Simulation summary

quartz (SiO2) in P3_221, complex formed by a C substitutional on O and K at an interstitial site, charge 0, spin 1/2, about C1 symmetry, nucleus: O with 2 Si at 1.61 to 1.62 Å, 2.79 Å from the atom with the most spin by r2SCAN on HSE06 geometries => quadrupole coupling eQVzz/h of ¹⁷O -5.04 MHz, net spin on the atom (in its Voronoi cell) 0.027 electrons
theta-Al2O3 in C2/m, Mg on Al's site, charge 0, spin 1/2, on the Al site with 6 O at a mean 1.93 Å, about C1 symmetry, nucleus: Al with 4 O at 1.73 to 1.83 Å, 1.83 Å from the atom with the most spin by HSE (remark: HSE06, which gave the structure, may spread the hole too far; the isotropic part lacks core polarization) => principal ²⁷Al hyperfine value (smallest in size) -19.7 MHz, principal ²⁷Al hyperfine value (middle in size) -23.4 MHz, principal ²⁷Al hyperfine value (largest in size) -23.6 MHz